## amorphous gallium zinc oxide with an atomic Ga:Zn ratio of 1:5, O atom (bonded to 1 Ga and 2 Zn; 3.51 Å from the defect) at an O vacancy (charge 0; the missing O was bonded to 2 Ga and 1 Zn; nearest metals Ga at 1.6 Å, Ga at 1.8 Å, Zn at 2.5 Å, Zn at 3.0 Å and Zn at 3.4 Å)
LAK on r2SCAN geometries results
remark: such values missed their lab check; a learned potential made the glass
¹⁷O QCC (C_Q): 5.27 MHz

## amorphous In-Zn oxide (In:Zn = 1:2), O atom (bonded to 4 Zn; 2.63 Å from the defect) at interstitial H (charge -1; as a hydroxyl; nearest metals Zn at 2.2 Å, In at 2.5 Å, Zn at 2.5 Å, Zn at 2.6 Å and Zn at 2.7 Å)
r²SCAN results
remark: such values missed their lab check; a learned potential made the glass; it may ionize in a larger cell; metals trap two of the electrons, and in HSE06 such forms are almost never as stable as charge +1; includes a lasting rearrangement of the glass
¹⁷O QCC (C_Q): -2.97 MHz
asymmetry ηQ of the quadrupole coupling tensor: 0.50